Simulation summary

amorphous phase of InGaZnO4 (270 K/ps quench), In atom (bonded to 5 O; 3.50 Å from the defect) at interstitial H (charge -1; as H on metal; nearest metals Ga at 1.8 Å, Zn at 1.8 Å, Zn at 2.0 Å, Ga at 2.7 Å and In at 3.5 Å) / r²SCAN (remark: such values missed their lab check, which had only other elements; a learned potential made the glass; usually not the lowest form at this charge) / quadrupole coupling constant C_Q of ¹¹⁵In 153 MHz / quadrupole asymmetry parameter η 0.56